PaSi2 (I41/amd), no spin | r2SCAN | bulk modulus: 140 GPa
magnesium metaborate (MgB2O4) (P21/c) | HSE06 | calculated band gap: 6.50 eV
Cr3C (Pnma) | PBE | density: 7.16 g/cm³ | energy above competing phases: 12 meV/atom | cohesive energy: 5.14 eV/atom | states at Fermi level: 0.76 per eV per atom
NaAgO2 (Cmcm) | r²SCAN+rVV10 | shear modulus: 19 GPa | Young's modulus: 52 GPa